amorphous HfO2 surface at a coverage of 6.7 OH per nm², Hf atom (in Cl2HHfO; bonded to O and 2 Cl, and to 2 O of the surface) of the adsorbed product of the step O-HfCl3* + H2O → O-HfCl2(OH)* + HCl (earlier: HfCl4 binds at O-H and loses Cl as HCl), coverage = 0.84/nm2 by HSE06 ΔSCF on r²SCAN+rVV10 geometries (remark: not checked against measurements; one small patch, and a learned potential made the glass; the product may have lower forms; less sure for a transition metal in a compound) → Hf 4f7/2 CLS relative to Hf coordinated to 4 Cl in an isolated HfCl4 molecule -3.00 eV